DFT results

Compound; Space group; Theory; Remark; ΔH_mix relative to PbO2 (Pa-3) and GeO2 (Pa-3) [meV atom⁻¹]
PbGe3O8; R-3; DFT-PBEsol; doubtful: the cell and its end members may not have kept one structure; -20.85